| Crystal | Space group | System | Functional | Volume per atom [A^3/atom] |
|---|---|---|---|---|
| ordered In0.25Ga0.5Al0.25Sb | Pmm2, #25 | uniaxial strain ε = -1.5% along [100] | PBEsol | 29.9 |
| MgInTe2I | P2/m, #10 | - | PET-MAD-S 1.6 (machine-learned potential) | 33.2 |